First-principles data

We ran PBEsol on a single Mn adatom on Ir(111) under 3% of biaxial compression (remark: the same calculation in r2SCAN+rVV10 missed its lab check on metal adatoms) and found that its adatom binding energy relative to the free atom (negative = bound) is -4.029 eV.

We ran rev-vdW-DF2//r2SCAN+rVV10 on the etch reaction PdCl2(s) + C2H6(g) → PdCl(C2H5)(g) + HCl(g) of PdCl2(s) (Pnnm) (remark: only r2SCAN+rVV10 has a lab check's verdict) and found that its overall reaction energy per removed atom is 2.58 eV.